First-principles data

CaCoSi$_{2}$ (P2$_{1}$/m, no. 11); r²SCAN; bulk modulus 111 GPa
ErCu₃O₂(SeO₃)₂Cl (Pmmn); r²SCAN; effective density of valence states at 300 K 5.7e+19 per cm³; distance to the next valence band of its spin 0.26 eV; distance to the valence top of the other spin 0.18 eV
ordered W$_{2.5}$Mo$_{0.5}$Cr$_{2}$ (P4/mmm, no. 123); r²SCAN; nearest neighbours (W–Cr) 2.62 Å; nearest neighbours (W–Mo) 2.70 Å
Cu2NiGaS4 (I-42m); r²SCAN; quadrupole coupling size (Ni) 18.2 MHz; highest NQR line (Ni) 9.72 MHz; field gradient Vzz (Ga) 0.86 ×10²¹ V/m²; field gradient's asymmetry (Ga) 0.41; quadrupole coupling size (Ga) 3.55 MHz; highest NQR line (Ga) 1.83 MHz
FeNi$_{2}$Rh (I4/mmm, no. 139); r²SCAN; magnetic moment 1.38 μB per atom
ScFe$_{2}$C$_{2}$ (Fddd, no. 70); r²SCAN; field gradient Vzz (C) -1.91 ×10²¹ V/m²; field gradient's asymmetry (C) 0.75
ordered ZnW$_{0.5}$Mo$_{0.5}$N$_{2}$ (P-6m2, no. 187); r²SCAN; elastic constant (C11) 558 GPa; elastic constant (C12) 206 GPa; elastic constant (C13) 130 GPa; elastic constant (C33) 508 GPa; elastic constant (C44) 66.0 GPa
CeYTe$_{6}$ (Amm2, no. 38); r2SCAN+rVV10; electrons per atom (filled shells, Ce 5d) 2.1; electrons per atom (filled shells, Ce 4f) 1.1; band centre from the Fermi level (filled shells, Ce 4f) -0.46 eV; electrons per atom (filled shells, Y 4d) 2.0; electrons per atom (filled shells, Te 5s) 1.8; band centre from the Fermi level (filled shells, Te 5s) -11.15 eV